DFT results

formula, symmetry, theory, modulus of rigidity [GPa], Young's modulus of elasticity [GPa]
erbium cobalt silicide (ErCoSi2), "Cmcm, No. 63", DFT-r2SCAN, 65, 169
Mn3Al10, P63/mmc, DFT-r2SCAN, 72, 175
beta-Ca3Al2N4, -, DFT-r2SCAN, 76, 188
hafnium vanadium arsenide (HfVAs), "I4/mmm, No. 139", DFT-r2SCAN, 71, 185